Simulation summary

Task: estimate the DFT-PBEsol result for Sr2GaTaO6 [Fm-3m].
Answer: lowest optical phonon frequency at Γ (imaginary shown as negative) -110.8 cm-1, average ε∞ 4.539, long-wavelength refractive index n∞ averaged over polarisation directions 2.130 and Δn (ne − no) 0.000

Q: What does PET-MAD-S 1.6 (machine-learned potential) give for Sc2InN3 [I4/mmm, #139] (-1.5% biaxial strain in the (001) plane)?
A: The lowest optical phonon frequency at Γ (imaginary shown as negative) is 147.8 cm-1.

Task: estimate the PET-OMAD-S (machine-learned potential) result for glaserite-type K1.5Na0.5CrO4 (at 1.5 GPa).
Answer: lowest optical phonon frequency at Γ (imaginary shown as negative) 23.44 cm-1

Q: What does MACE-MPA-0 (machine-learned potential) give for Fe3Co2Ni7 [Amm2, #38]?
A: The lowest optical phonon frequency at Γ (imaginary shown as negative) is 111.1 cm-1.

Task: estimate the SevenNet-l3i5 (machine-learned potential) result for Fe3Co2Pd5 [C2/m, #12].
Answer: lowest optical phonon frequency at Γ (imaginary shown as negative) -38.28 cm-1

Q: What does PET-OMat-S (machine-learned potential) give for cubic Ag2O [Pn-3m] (+0.8% uniaxial strain along [110])?
A: The lowest optical phonon frequency at Γ (imaginary shown as negative) is 35.53 cm-1.

Task: estimate the PET-OMat-S (machine-learned potential) result for WO3 [Pm-3m, #221] (+1.5% biaxial strain in the (001) plane).
Answer: lowest optical phonon frequency at Γ (imaginary shown as negative) -110.1 cm-1

Task: estimate the MACE-MPA-0 (machine-learned potential) result for Sr4AgCuO8 [C2/m, #12].
Answer: lowest optical phonon frequency at Γ (imaginary shown as negative) 80.18 cm-1

Q: What does DFT-PBE give for SiC [Pmm2, #25]?
A: The lowest optical phonon frequency at Γ (imaginary shown as negative) is 182.3 cm-1.

Task: estimate the PET-OMAD-S (machine-learned potential) result for In2NP [P3m1, #156].
Answer: lowest optical phonon frequency at Γ (imaginary shown as negative) 60.31 cm-1

Q: What does DFT-PBE give for cubic perovskite CsSrF3?
A: The lowest optical phonon frequency at Γ (imaginary shown as negative) is 31.43 cm-1.

Q: What does Tersoff (force field) give for SiGe [Pmna] (-2% biaxial strain in the (001) plane)?
A: The lowest optical phonon frequency at Γ (imaginary shown as negative) is 119.3 cm-1.

Q: What does DFT-PBE give for Na3SrYSe4 [P-43m, #215]?
A: The lowest optical phonon frequency at Γ (imaginary shown as negative) is 46.78 cm-1.

Task: estimate the PET-OMAD-S (machine-learned potential) result for ordered Ga0.625Al0.375Sb0.375As0.625 [P3m1, #156].
Answer: lowest optical phonon frequency at Γ (imaginary shown as negative) 25.16 cm-1

Q: What does DFT-PBEsol give for LaCuOS [P4/nmm, #129]?
A: The lowest optical phonon frequency at Γ (imaginary shown as negative) is 69.54 cm-1, the average ε∞ is 7.603 and the long-wavelength refractive index n∞ averaged over polarisation directions is 2.757.

Q: What does DFT-PBEsol give for Cd2SSe [P3m1]?
A: The lowest optical phonon frequency at Γ (imaginary shown as negative) is 37.04 cm-1.

Q: What does MACE-MPA-0 (machine-learned potential) give for TiSn3S8 [R-3m, #166]?
A: The lowest optical phonon frequency at Γ (imaginary shown as negative) is 53.30 cm-1.

Q: What does DFT-PBEsol give for rock-salt TaC (-2.4% biaxial strain in the (001) plane)?
A: The lowest optical phonon frequency at Γ (imaginary shown as negative) is 523.7 cm-1.

Q: What does DFT (r2SCAN) give for InB3As4 [P-43m, #215]?
A: The lowest optical phonon frequency at Γ (imaginary shown as negative) is 85.24 cm-1.

Task: estimate the vdW-DF-C09 result for cadmoselite (CdSe).
Answer: lowest optical phonon frequency at Γ (imaginary shown as negative) 23.90 cm-1

Q: What does DFT (LDA) give for ordered WS0.5Se0.5Te [P3m1, #156] (+3% biaxial strain in the (0001) plane)?
A: The lowest optical phonon frequency at Γ (imaginary shown as negative) is 26.13 cm-1.

Q: What does MACE-MPA-0 (machine-learned potential) give for Na4TiSiF12 [R-3m, #166]?
A: The lowest optical phonon frequency at Γ (imaginary shown as negative) is -126.7 cm-1.

Task: estimate the SevenNet-l3i5 (machine-learned potential) result for MgZn2S2Se [P3m1, #156].
Answer: lowest optical phonon frequency at Γ (imaginary shown as negative) 52.59 cm-1

Q: What does DFT-PBEsol give for PtAgCuAl [Pmmm, #47]?
A: The lowest optical phonon frequency at Γ (imaginary shown as negative) is 88.40 cm-1.

Q: What does PET-OMat-S (machine-learned potential) give for Ba2MnHgS4 [P4/mmm, #123]?
A: The lowest optical phonon frequency at Γ (imaginary shown as negative) is -45.44 cm-1.

Q: What does PET-MAD-S 1.6 (machine-learned potential) give for half-Heusler YPdBi [F-43m] (+3% uniaxial strain along [110])?
A: The lowest optical phonon frequency at Γ (imaginary shown as negative) is 115.9 cm-1.

Task: estimate the PET-OMat-S (machine-learned potential) result for CoAl3 [P-6m2, #187].
Answer: lowest optical phonon frequency at Γ (imaginary shown as negative) 68.04 cm-1

Task: estimate the SevenNet-l3i5 (machine-learned potential) result for ordered Sn0.5Si0.5O2 [P6_3mc, #186].
Answer: lowest optical phonon frequency at Γ (imaginary shown as negative) -118.4 cm-1

Q: What does MACE-MPA-0 (machine-learned potential) give for a free-standing 2D crystal of H2FeO2 (-1% biaxial strain in its plane)?
A: The lowest optical phonon frequency at Γ (imaginary shown as negative) is 188.1 cm-1.

Q: What does PET-OMat-S (machine-learned potential) give for Hf2Ag [I4/mmm, #139] (at 1.5 GPa)?
A: The lowest optical phonon frequency at Γ (imaginary shown as negative) is 103.6 cm-1.

Q: What does DFT (LDA) give for cubic ZrN (+2% biaxial strain in the (001) plane, other dimensions held)?
A: The lowest optical phonon frequency at Γ (imaginary shown as negative) is 462.0 cm-1.

Q: What does PET-OMat-S (machine-learned potential) give for ordered CdTe0.25Se0.75 [P-43m, #215] (on the lattice of Hg4TeSe3)?
A: The lowest optical phonon frequency at Γ (imaginary shown as negative) is 43.41 cm-1.